Calculated properties

At the ωB97M-V//ωB97X-D3(BJ) level, the gas-phase dissociative electron attachment e⁻ + SiMe(OMe)2 → Si(OMe)2 + CH3⁻ (remark: not checked against measurements) shows a thermochemical threshold energy at 0 K of 1.50 eV.
According to r²SCAN+rVV10//rev-vdW-DF2, the reaction RhCp(CO)2* → RhCp(CO)* + CO* on Rh(111) precovered with 1.9 (Cp) per nm² (surface cell area 1.57 nm²) (remark: the same calculation in rev-vdW-DF2 missed its lab check on clean surfaces' barriers; the slab's lower magnetic state isn't used) has an activation barrier from the adsorbed reactant of 0.08 eV, an energy of the transition state relative to the gas-phase reactant of -3.58 eV and an energy of the transition state less that on the clean surface, both relative to the gas of 0.03 eV.